Calculated properties

RuPtCuAl3 (Amm2, no. 38) by DFT-PBEsol (remark: without LO-TO splitting) -> top optical phonon 397 cm⁻¹
HfPt3S8 (P-3m1, no. 164) by optB88-vdW -> volume 20 Å³ per atom
CsK2Cu3As2 (R-3m, no. 166), at 4 GPa by DFT-PBEsol -> lowest optical phonon at the zone centre (negative if imaginary) 72.21 cm⁻¹
Fe2NiSi (F-43m, no. 216) by optB88-vdW -> volume 11 Å³ per atom
AgCuAsO4 (I-4), +1.5% shear strain between [100] and [001] by HISS (remark: doubtful: it relaxed to a cell whose proportions differ from the given one's by over 8%) -> calculated band gap 3.9 eV
Ir2ZnAl (P4/mmm, no. 123) by RPA@PBEsol (remark: doubtful: it includes the strain energy of another functional's geometry) -> energy of formation -0.6 eV per atom
Mo5W4 (P-3m1) by PET-MAD-S 1.6 (machine-learned potential) -> elastic constant C44 98.74 GPa, Poisson's ratio (Hill average) 0.297, longitudinal speed of sound in a polycrystal 4.931 km/s, transverse speed of sound in a polycrystal 2.649 km/s, elastic Debye temperature 350.2 K
Y2Na2S2TeSe (Amm2, no. 38) by DFT (LDA) -> hole mass (harmonic mean over directions) 0.313 m_e, energy of mixing from YNaSSe and YNaSTe in the Cmmm structure 2.084 meV/atom
Ba2LuAgO4 (P4/mmm, no. 123) by mBJ -> mean electron mass 1.31 electron masses
BeCuAgGeTe4 (I-4) by DFT-r2SCAN -> energy of formation -0.2 eV per atom
SrMg3O4 (Cmmm) by DFT-r2SCAN -> energy of formation -2.8 eV per atom
Ti2GaN (R-3m, no. 166) by DFT-HSE06 (remark: without LO-TO splitting) -> top optical phonon 616 cm⁻¹
CaMgAu2Al (I-4m2, no. 119) by MACE-MPA-0 (machine-learned potential) -> lowest optical phonon at the zone centre (negative if imaginary) 62.68 cm⁻¹
NbTaV (Imma, no. 74) by r²SCAN+rVV10 -> calculated band gap 0.0 eV
Sb6O8S (R-3, no. 148) by DFT (LDA) -> volume 17 Å³ per atom
RbCl2F (P4/mmm, no. 123), +1% uniaxial strain along [100] by DFT-r2SCAN -> calculated band gap 2.7 eV